When a Hf atom (bonded to 4 Cl, and to O of the surface) of intact adsorbed HfCl4 on Si0.5Ge0.5(100) surface with OH bound to the Si atom and H to the Ge atom of each dimer, on alternating sides of the row (adsorbed at an areal density of 0.82/nm²) is calculated with r²SCAN ΔSCF on r²SCAN+rVV10 geometries (remark: not checked against measurements; one random arrangement of the alloy; less sure for a transition metal in a compound), the initial-state component of the Hf 4f7/2 binding energy shift with respect to Hf coordinated by 4 Cl atoms in gaseous HfCl4 is -0.51 eV.
We ran r²SCAN ΔSCF on r²SCAN+rVV10 geometries on a Hf atom (in Cl3Hf; bonded to 3 Cl, and to C of the surface) of the adsorbed product of the step C-H* + HfCl4 → C-HfCl3* + HCl on diamond(111)-H, every outermost C atom singly capped by H (adsorbed at an areal density of 1.14/nm²) (remark: not checked against measurements; the product may have lower forms; less sure for a transition metal in a compound) and found that its initial-state component of the Hf 4f7/2 binding energy shift with respect to Hf coordinated by 4 Cl atoms in gaseous HfCl4 is -0.98 eV.